Simulation summary

transition-state theory on ωB97M-V//PBE0-D3(BJ) gives the gas-phase reaction TaI5 + SiH4 → TaHI4 + SiH3I (remark: not checked against measurements) a log10 of the rate per molecule in s⁻¹ under 100 Pa of the co-reactant (200 °C) of -4.3, a log10 of the rate per molecule in s⁻¹ under 100 Pa of the co-reactant (300 °C) of -3.1 and a log10 of the rate per molecule in s⁻¹ under 100 Pa of the co-reactant (400 °C) of -2.2. r²SCAN-D4//ωB97X-D3(BJ) predicts that gaseous IrS (name: iridium monosulfide) (remark: not checked against measurements) has a vertical ionization energy of 8.86 eV, an adiabatic ionization energy of 8.85 eV, a vertical electron affinity of 1.95 eV, an adiabatic electron affinity of 1.98 eV and an anion vertical detachment energy of 1.98 eV.